ZnIn₂S₂Se₂ (P1) (P = 6 GPa) was studied in HSE06, where its longest Se–X distance (X = first-shell neighbor) equals 2.552 angstrom and its volume change equals -12.25 %.